DFT results

Cd2Ta2O7 (Fd-3m) / r²SCAN+rVV10 / G: 95 GPa / Young's modulus (Y): 241 GPa
monticellite (CaMgSiO4) / HSE06 / calculated band gap: 6.6 eV
sodium terbium selenide (NaTbSe2) (R-3m, #166) / HSE06 (remark: 4f levels left out) / calculated min. direct gap: 3.59 eV
half-Heusler MgNiSb, (110) surface, no spin / r²SCAN+rVV10 / surface energy σ: 1.3 J m⁻²